Computed values

[LDA on r²SCAN+rVV10 geometries] unsupported (100) thin film of brookite-phase TiO2 with 6 cation layers, Miller indices referred to a 9.2 × 5.4 × 5.1 Å cell, 1 HF adsorbed per 28 Å² surface cell on each side (remark: not checked against measurements; these methods wrongly put other TiO2 phases below rutile): relative energy (bulk P42/mnm rutile plus free HF at 0 K taken as zero) = 10.8 meV per cation, total energy of the uncleaved crystal relative to that of bulk rutile (space group P42/mnm) = -31.7 meV per cation